Computed values

compound	system	method	surface energy [J/m2]	measured
(110)-oriented bcc gold surface	9.2 Å slab	DFT-PBEsol	1.05	Au (Fm-3m): mean surface energy = 1.37 J/m² (in ultra high vacuum or helium)